aniline adsorbed on fluorinated monoclinic HfO2(-111), with 18.3 F per nm² (intact molecule, surface coverage 0.76 nm^-2) was studied in rev-vdW-DF2//r2SCAN+rVV10 (remark: not checked against measurements; the surface is metastable, as it has a lower form; a bond of the surface opens), where its E$_{ads}$ (negative for stable adsorption) equals -1.51 eV.
The removal of one surface atom as Pd(g) on Cl adsorbed on clean Pd(110), coverage 4.7 nm⁻² (surface area of 0.86 nm² per cell) was studied in rev-vdW-DF2//r2SCAN+rVV10 (remark: not checked against measurements; an upper bound; its electronic state is in doubt; r2SCAN+rVV10's magnetism here may be an artefact), where its lowest removal energy found among the sites, with any ligands supplied by the surface equals 4.35 eV.
the reaction Rh(acac)(cod)* → Rh(acac)* + cod* on Rh(111) precovered with 2.5 CH3 per nm² (1.57 nm² cell, acac: acetylacetonate, cod: 1,5-cyclooctadiene) was studied in rev-vdW-DF2 (remark: this method missed its lab check on clean surfaces' barriers; the search may have missed a lower arrangement of the layer; the clean surface's value is doubtful; DFT didn't follow the whole path), where its E$_{TS}$(covered) − E$_{TS}$(clean), both relative to the gas phase equals 0.19 eV.
the Al-terminated θ-CuAl2(110) / 4 atomic planes of hcp Ti(0001) / Al-terminated θ-CuAl2(110) junction (layers bottom-up, 1:3:1 surface cells, max. strain 3.7%, close-packed directions parallel) was studied in r2SCAN meta-GGA (remark: an idealized interface), where its interlayer spacing (between the lower CuAl2 and the Ti) equals 2.05 Å, its smallest nearest-neighbour Al–Ti separation between the lower CuAl$_2$ crystal and the titanium equals 2.68 Å and its smallest nearest-neighbour Cu–Ti separation between the lower CuAl$_2$ crystal and the titanium equals 2.79 Å.
A C atom (in CO; bonded to O, and to Si and Ge of the surface) of reacted CO (inserted into a surface Ge-Si bond) on Si$_{0.5}$Ge$_{0.5}$(100)(2×1) surface with one hydrogen atom bonded to each end of every dimer (surface coverage 0.82 nm⁻²) was studied in r2SCAN on r2SCAN+rVV10 geometries (remark: one random arrangement of the alloy; other products may be lower), where its ground-state QTAIM charge of C equals 0.17 e.
gaseous Ca(allyl) (name: (allyl)calcium) was studied in B2GP-PLYP-D3(BJ)//ωB97X-D3(BJ) (remark: not checked against measurements), where its VIE equals 5.37 eV, its adiabatic ionization energy (AIE) equals 5.32 eV, its electron affinity at the fixed neutral geometry equals 0.68 eV, its electron affinity (adiabatic) equals 0.79 eV and its anion VDE equals 0.81 eV.
Within binary-encounter-Bethe (BEB) theory on Hartree-Fock orbitals with an ωB97M-V threshold, gaseous ZrCl2(NEtMe) (name: dichloro(ethylmethylamido)zirconium) (remark: not checked against measurements; Hartree-Fock's electronic state may differ from DFT's) is found to have a Maxwellian EII rate coefficient at kT_e = 2 eV of 7.8e-16 m³/s, a Maxwellian EII rate coefficient at kT_e = 3 eV of 4.9e-15 m³/s, a Maxwellian EII rate coefficient at kT_e = 5 eV of 2.9e-14 m³/s and a Maxwellian EII rate coefficient at kT_e = 10 eV of 1.4e-13 m³/s.
oxygen vacancy near the a-HfO$_2$/a-InGaZnO$_4$ interface (1.0 Å into the amorphous InGaZnO4 from interface 1, total charge +1, reaction: H in the O vacancy → the vacancy + H on a nearby anion) was studied in HISS (remark: one path at one site in one model; may include a change elsewhere in the stack; not checked against measurements), where its E$_a$,fwd equals 0.78 eV.
Within rev-vdW-DF2, splitting of chemisorbed SiHBr into adsorbed SiBr and a hydrogen adatom on Si-terminated NbSi$_2$(10$\bar{1}$2) is found to have a transition-state Si–H bond length for the bond being broken of 1.94 Å, an imaginary frequency of the transition state (magnitude, rigid slab) of 382 cm-1, a transition-state net Bader charge of the adsorbate of -0.48 e and a ZPE correction to the forward barrier of -0.05 eV.
gaseous Si(iPr)F3 (name: trifluoro(isopropyl)silane) was studied in r2SCAN-D4//ωB97X-D3(BJ) (remark: not checked against measurements; the ion is at best metastable), where its anion VDE equals 1.68 eV.
Within vdW-DF2, Et2O adsorbed on bare Cu(111) (intact molecule, surface coverage 1.14 nm^-2) (remark: the same calculation in r2SCAN+rVV10 missed its lab check) is found to have an E$_{ads}$ (negative for stable adsorption) of -0.42 eV.
Al$_{0.67}$Sc$_{0.33}$N in the flat-layer P6_3/mmc-type hexagonal structure (planarity imposed), cation sites 6.25% occupied by Hf and 2.08% vacant for charge neutrality (0 GPa, Al$_{28}$Sc$_{16}$Hf$_3$N$_{48}$ quasirandom supercell, single configuration) was studied in r2SCAN meta-GGA (remark: not checked against measurements), where its a-axis lattice constant equals 3.466 Å and its unit-cell edge c equals 4.323 Å.
Within r2SCAN meta-GGA, an O atom (neighbours Zn at 1.82 Å (which has 3 O), In at 2.11 Å (6 O), In at 2.21 Å (5 O), In at 2.36 Å (5 O); 2.58 Å from the defect) at an O vacancy holding two H (charge 0; as two H on metals; the missing O was bonded to 3 In and 1 Zn; nearest metals In at 2.0 Å, In at 2.2 Å, In at 2.3 Å, Zn at 3.1 Å and Ga at 3.6 Å) in amorphous In-Ga-Zn oxide (In:Ga:Zn = 2:1:1) (remark: not checked against measurements; a learned potential made the glass; with the core hole its sign may differ) is found to have a ΔE$_B$(O 1s, initial state) with respect to the pristine-film O average of 0.46 eV and a ΔE$_B$(O 1s, initial state) with respect to the same site in the defect-free cell of 0.52 eV.
a short-circuited Ir(001)/wurtzite AlN(0001)/Ir(001) capacitor (8 cation layers thick, fcc Ir strained to match the film, abrupt interfaces, single domain) was studied in r2SCAN+rVV10 (remark: the same calculation in HSE06 missed its lab check), where its electron SBH at the interface on the tail side of the polarization vector equals 3.12 eV, its n-type SBH (polarization into the interface) equals 3.67 eV, its hole injection barrier at the electrode from which the polarization points away equals 1.83 eV and its φ$_{Bp}$ at the interface where P points from the film into the electrode equals 1.28 eV.
An O atom (bonded to 1 In and 2 Ga; 2.44 Å from the defect) at interstitial H (charge +1; as a hydroxyl; nearest metals Ga at 2.3 Å, Ga at 2.5 Å, In at 3.2 Å, Ga at 3.4 Å and In at 3.5 Å) in amorphous InGaZnO$_4$ cooled from the melt at 270 K/ps was studied in LAK on r2SCAN geometries (remark: such values missed their lab check; a learned potential made the glass; includes a lasting rearrangement of the glass), where its ¹⁷O C_Q equals 4.39 MHz.
an O vacancy near the interface of Si4O5N2 on Si(001) (4.8 Å into the amorphous Si4O5N2 from interface 2, at a site bonded to 2 Si) was studied in HSE06 hybrid DFT (remark: one site in one model), where its total spin moment in charge state 0 equals 0.00 Bohr magnetons and its minimum Si–Si distance across the vacancy (q = 0) equals 2.52 Å.